Computed values

- Co2PdPtNi4 [P2/m, no. 10], 2/2 superlattice: GGA-PBEsol computed electronic band gap 0.00 eV
- Zn2C2Co3Ni3 [R-3m, no. 166], 1/1 superlattice: GGA-PBEsol computed electronic band gap 0.00 eV
- LiCuSb [P63mc, no. 186]: PW91 computed electronic band gap 0.00 eV
- PdPtSi2 [Pmn21], 2 + 2 superlattice: GGA-PBE computed electronic band gap 0.00 eV
- InGaSeTe, two-dimensional structure, bilayer, parallel stacking, Se over Ga: HSE06@PBE computed electronic band gap 1.65 eV
- SrPd2AsSb [I4mm, no. 107]: r2SCAN meta-GGA computed electronic band gap 0.00 eV
- CoO2, sheet, two layers, parallel, O over O: LDA+U computed electronic band gap 0.85 eV
- In2GaAlAs2P2 [Pmm2, no. 25], 3/3 superlattice: GLLB-SC computed electronic band gap 1.69 eV
- GdYO3 [P3m1]: GGA-PBEsol computed electronic band gap 3.32 eV
- Ta2SnPbS4 [P-3m1, no. 164], 1/1 superlattice: GGA-PBEsol computed electronic band gap 0.00 eV
- TaNbO4F2 [Pmma, no. 51], 2/2 superlattice: B3LYP computed electronic band gap 2.93 eV
- Pt2GeSi [Pmc21, no. 26]: rSCAN computed electronic band gap 0.00 eV
- In2GaAlO6 [R3, no. 146]: WC computed electronic band gap 1.92 eV
- Al2Ga2PAs2Sb [Amm2, no. 38], 1/1 superlattice: WC computed electronic band gap 0.19 eV
- V3Mn3SnPb [P-6m2, no. 187], 1/1 superlattice: PW91 computed electronic band gap 0.00 eV
- BaSrZnMoO6 [F-43m, no. 216], 1/1 superlattice: revPBE computed electronic band gap 2.09 eV